Computed values

[r2SCAN+rVV10] ZnSc2Se4 spinel: G-modulus = 30 GPa, Young's modulus = 78 GPa
[DFT-r2SCAN] HfFe8Si4 (Immm, #71): G-modulus = 90 GPa, Young's modulus = 230 GPa
[r2SCAN+rVV10] YBe2 (P6/mmm, #191): G-modulus = 40 GPa, Young's modulus = 102 GPa
[DFT-r2SCAN] MgScHfN3 (P3112): G-modulus = 160 GPa, Young's modulus = 382 GPa
[DFT-r2SCAN] Sr5In4 (C2/m, #12): G-modulus = 14 GPa, Young's modulus = 37 GPa
[DFT-r2SCAN] Ba2LuH3O2 (Cccm, #66): G-modulus = 40 GPa, Young's modulus = 97 GPa
[r2SCAN+rVV10] ordered BaMg0.5Zn1.5As2 (P42/mcm, #132): G-modulus = 30 GPa, Young's modulus = 75 GPa
[DFT-r2SCAN] ordered BeGeAs0.5P1.5 (Pc, #7): G-modulus = 67 GPa, Young's modulus = 160 GPa
[DFT-r2SCAN] LaPdGa6 (P4/mmm, #123): G-modulus = 30 GPa, Young's modulus = 80 GPa
[DFT-r2SCAN] Hf4TaGe3 (I4/mcm, #140): G-modulus = 66 GPa, Young's modulus = 173 GPa
[DFT-r2SCAN] Ba16HfOsW6O40 (P1): G-modulus = 44 GPa, Young's modulus = 111 GPa
[DFT-r2SCAN] TiPt5Hg2 (I4/mmm, #139): G-modulus = 47 GPa, Young's modulus = 128 GPa
[DFT-r2SCAN] MgSi2B12 (Pbam, #55): G-modulus = 144 GPa, Young's modulus = 338 GPa
[DFT-r2SCAN] Sc17RuTaMo2O36 (P1, #1): G-modulus = 79 GPa, Young's modulus = 207 GPa
[r2SCAN+rVV10] Ba3Ti2O5Br2 (I4/mmm): G-modulus = 41 GPa, Young's modulus = 101 GPa
[DFT-PBEsol] ThZrBi (I4/mmm, #139): G-modulus = 29 GPa, Young's modulus = 79 GPa
[DFT-PBEsol] Ta7Rh23Pt10 (P-6m2): G-modulus = 126 GPa, Young's modulus = 330 GPa
[DFT-PBEsol] TiW3 (Fm-3m): G-modulus = 92 GPa, Young's modulus = 248 GPa
[DFT-r2SCAN] Pd3Se6S2 (R-3, #148): G-modulus = 22 GPa, Young's modulus = 58 GPa
[DFT-PBEsol] Ti2Al3 (C2/m, #12): G-modulus = 75 GPa, Young's modulus = 185 GPa
[DFT-r2SCAN] CaSb2O4 (C2/m, #12): G-modulus = 16 GPa, Young's modulus = 39 GPa
[r2SCAN+rVV10] ordered LiMgSb0.5As0.5 (I-42d, #122): G-modulus = 34 GPa, Young's modulus = 82 GPa
[DFT-r2SCAN] Pd3ThS4 (Pm-3n, #223): G-modulus = 33 GPa, Young's modulus = 91 GPa
[DFT-r2SCAN] TaN (Pm, #6): G-modulus = 228 GPa, Young's modulus = 559 GPa [experiment: TaN (ε, P-62m): Young's modulus 575.65 GPa (293 K)]
[r2SCAN+rVV10] Cs6Sc8O15 (C2/m, #12): G-modulus = 32 GPa, Young's modulus = 84 GPa
[DFT-r2SCAN] BiOsSe (P21/c, #14): G-modulus = 83 GPa, Young's modulus = 206 GPa
[DFT-r2SCAN] Zr2NbGe2 (Cmmm, #65): G-modulus = 73 GPa, Young's modulus = 188 GPa
[r2SCAN+rVV10] Tl2Cd5Te8 (I-4m2, #119): G-modulus = 13 GPa, Young's modulus = 34 GPa
[DFT-r2SCAN] Ti2Al5Si (P-4m2, #115): G-modulus = 105 GPa, Young's modulus = 245 GPa
[DFT-r2SCAN] V3Ni9Cu3Ga (P21/m): G-modulus = 87 GPa, Young's modulus = 230 GPa
[r2SCAN+U] Mg3NiO4 (Cm, #8): G-modulus = 32 GPa, Young's modulus = 89 GPa
[r2SCAN+rVV10] Ni2V2O7 (P-3): G-modulus = 54 GPa, Young's modulus = 136 GPa